Simulation summary

r²SCAN predicts that Pt₅Ag (P4/mmm) has a net magnetization of 0.12 Bohr magnetons per atom.

r2SCAN+U gives KZn₂NpCl₈ (R3̄) a net magnetization of 0.33 Bohr magnetons per atom.

r2SCAN+rVV10 predicts that K₆NbP₄ (P6₃mc) has a net magnetization of 0.09 Bohr magnetons per atom.

r²SCAN gives U2Tc3Si5 (P4/mnc) a net magnetization of 0.00 Bohr magnetons per atom.

r²SCAN gives K₄U₃TiN₈ (C2) a net magnetization of 0.00 Bohr magnetons per atom.

r2SCAN+rVV10 predicts that BaSrAuAl (R3m) has a net magnetization of 0.14 Bohr magnetons per atom.

r²SCAN predicts that Zr₆Co₅Cu (Immm) has a net magnetization of 0.36 Bohr magnetons per atom.

r²SCAN predicts that LaCuF₆ (R3̄) has a net magnetization of 0.00 Bohr magnetons per atom.

r²SCAN predicts that ZrTiGa (P6₃/mmc) has a net magnetization of 0.00 Bohr magnetons per atom.

r²SCAN gives Gd₂AlGe₆ (C2/m) a net magnetization of 0.00 Bohr magnetons per atom.

r2SCAN+U gives AgNi3O2F6 (P-3m1) a net magnetization of 0.25 Bohr magnetons per atom.

r²SCAN gives VWMoRu (F-43m) a net magnetization of 0.12 Bohr magnetons per atom.

r²SCAN gives Ba₅Mg (Cmmm) a net magnetization of 0.00 Bohr magnetons per atom.

r²SCAN gives Ti₃Fe (Cmcm) a net magnetization of 0.00 Bohr magnetons per atom.

r2SCAN+U gives LiCdPuO₅ (C2/c) a net magnetization of 0.00 Bohr magnetons per atom.

r2SCAN+rVV10 predicts that RbGdS₂ (R3̄m) has a net magnetization of 0.00 Bohr magnetons per atom.